r²SCAN run on MgZnSiO4 (space group Imma), neutral missing Zn atom, 28-atom host supercell finished: net spin moment of the cell = 2 μB, largest spin moment on one atom = 0.202 μB